Cs<sub>2</sub>Tl<sub>3</sub>Cl<sub>5</sub> [C2/m, #12]
functional: HISS
computed direct band gap: 4.236 eV